crystal; case; theory; remark; result
fluorinated monoclinic HfO2(-111), with 18.3 F per nm²; one impact of a neutral 25 eV Br atom, incident along the normal, on a line that passes 1.14 Å from F 1.0 Å above the top and 1.30 Å from Hf 0.5 Å below the top, slab at 0 K, depths below the host's highest atom, negative above it; r²SCAN molecular dynamics; one trajectory, not a mean; "projectile depth after 52.5 fs -0.75 Å; projectile depth after 60.7 fs -0.53 Å; projectile depth after 120.3 fs -0.76 Å; projectile depth after 182.3 fs -1.99 Å; projectile depth after 215.3 fs -2.61 Å; projectile depth after 281.3 fs -3.89 Å"
pristine TiN(100); one impact of a neutral 50 eV Ar atom, incident at 75° from the normal, on a line that passes 1.63 Å from N at the top and 1.45 Å from Ti 0.2 Å below the top, slab at 0 K, depths below the host's highest atom, negative above it; r²SCAN molecular dynamics; one trajectory, not a mean; "projectile depth after 0.8 fs -4.10 Å; projectile depth after 5 fs -3.93 Å; projectile depth after 9.2 fs -3.76 Å; projectile depth after 13.4 fs -3.60 Å; projectile depth after 17.6 fs -3.43 Å; projectile depth after 21.8 fs -3.26 Å"